DFT results

Compound & Case & Functional & Remark & Result \\
\hline
Ruddlesden-Popper Ba2ZrO4 & (001) film at 0% biaxial strain, space group P42/ncm & DFT (PBEsol) & not checked against measurements; functionals give different space groups & frequency of the lowest optical mode at Γ in the 28-atom cell without LO-TO splitting 31 cm⁻¹; frequency of the highest zone-center optical mode (28 atoms per cell, no LO/TO splitting) 771 cm⁻¹ \\
TiO$_{2}$ in the rutile structure with Sc on 1 of the Ti sites and H on 1 of the interstitial sites in 8 formula units & most stable arrangement identified, P1 cell fully relaxed at 0 GPa & DFT (PBEsol) & not checked against measurements & frequency of the lowest optical mode at Γ in the 25-atom cell without LO-TO splitting 71 cm⁻¹; frequency of the highest zone-center optical mode (25 atoms per cell, no LO/TO splitting) 3230 cm⁻¹ \\
a (001) superlattice of rutile TiO2 and ZrO2 & 2 and 1 cation planes in turn, stress-free, space group C2/c & DFT (PBEsol) & not checked against measurements; the rutile cell can't hold a distortion that may lower it & frequency of the lowest optical mode at Γ in the 36-atom cell without LO-TO splitting 34 cm⁻¹; frequency of the highest zone-center optical mode (36 atoms per cell, no LO/TO splitting) 788 cm⁻¹ \\
RP Ca$_{2}$TiO$_{4}$ & biaxially strained (001) film, ε = +2%, space group P42/ncm & DFT (PBEsol) & not checked against measurements & frequency of the lowest optical mode at Γ in the 28-atom cell without LO-TO splitting 50 cm⁻¹; frequency of the highest zone-center optical mode (28 atoms per cell, no LO/TO splitting) 784 cm⁻¹ \\